gaseous Mg(CF3)Cl⁺, doublet, cation of: chloro(trifluoromethyl)magnesium; ωB97X-D3(BJ); zero-point vibrational energy 0.402 eV; lowest vibrational frequency in the harmonic approximation 18 cm⁻¹; max. harmonic vib. freq. 1360 cm⁻¹
3C-SiC (F-43m) with Ga on 1.56% of the C sites (7.6×10²⁰ cm⁻³), periodic array of neutral dopants, at the undoped r2SCAN lattice, no spin-orbit coupling; TASK on r2SCAN geometries (remark: not checked against measurements); calculated mean energy of the lowest minority-spin impurity band in the gap (above the valence band edge) 1.05 eV; calculated bottom of the lowest minority-spin impurity band in the gap (above the valence band edge) 0.88 eV; calculated top of the lowest minority-spin impurity band in the gap (above the valence band edge) 1.51 eV; occupancy of the lowest minority-spin impurity band in the band gap 96 %; share on Ga of the lowest minority-spin impurity band in the gap 32 %; site-projected weight on the neighbors of Ga (lowest in-gap impurity band, minority spin) 26 %